DFT results

Formula	Symmetry	Method	Result	lab value
SnFeBa₂O₆	Cm	r2SCAN meta-GGA	energy of formation -2.3 eV per atom	-
Li3Fe2PdF12	I41md	r2SCAN+U	largest altermagnetic splitting 0.55 eV; mean altermagnetic splitting 0.217 eV; lead of the best altermagnetic order over the best other 3.4 meV per magnetic atom	-
BaMnFe$_3$O$_7$	P2$_1$/c	r2SCAN+U	volume 13 Å³ per atom	-
TaEuO₃	Pm3̄m	r2SCAN meta-GGA	density 9.70 g/cm³; cohesive energy 6.81 eV/atom; states at Fermi level 0.24 per eV per atom	-
rock-salt CsH	Fm-3m	r2SCAN meta-GGA	energy of formation -0.3 eV per atom	formation enthalpy = -13 kcal/mol
RbOH·H2O	Cmc21	HSE06 hybrid DFT	calculated least direct gap 6.20 eV	-
Pt$_4$TeSe$_3$	P$\bar{4}$2m	r2SCAN meta-GGA	density 10.39 g/cm³; cohesive energy 4.40 eV/atom; states at Fermi level 0.027 per eV per atom	-
Sr$_3$Co$_2$W$_2$O$_{12}$	P$\bar{4}$m2	r2SCAN meta-GGA	volume 12 Å³ per atom	-